Formula	Symmetry	Method	Remark	Computed band gap [eV]	experiment
ScSbTe	Pnma	HSE06 hybrid DFT	-	0.3	-
FeSbTe	P2₁/c	HSE06 hybrid DFT	-	0.0	-
TbAuGe	P63mc	r2SCAN meta-GGA	4f levels left out	0.0	-
Pb5ZrTi4O15	Cmm2	r²SCAN+rVV10	-	2.2	-
Al₃Mn₄Ti₂	I4/mmm	r2SCAN meta-GGA	-	0.0	-
Li3Zn2SbO6	C2/m	HSE06 hybrid DFT	-	4.5	-
Na2O	Fm-3m	HSE06 hybrid DFT	-	3.5	-
NaCN₂H	Pbcm	HSE06 hybrid DFT	-	5.7	-
YbCrO3	Pnma	HSE06 hybrid DFT	-	3.6	-
aragonite-type SrCO₃	-	HSE06 hybrid DFT	-	6.4	-
KGe₃As₃	Pnma	HSE06 hybrid DFT	-	1.2	-
V₃PaO₆	R3	r2SCAN meta-GGA	-	0.3	-
diopside (CaMgSi2O6)	C2/c	HSE06 hybrid DFT	-	7.0	-
GaInSeS₂	Cmc2₁	HSE06+D3	-	2.5	-
chalcopyrite ZnGeP2	I-42d	DD-RSH-CAM with spin-orbit coupling	-	1.9	band gap = 2.2 eV (chalcopyrite, 298 K)
chalcopyrite GaLiTe₂	-	r²SCAN+rVV10	-	2.0	band gap = 2.31 eV (chalcopyrite)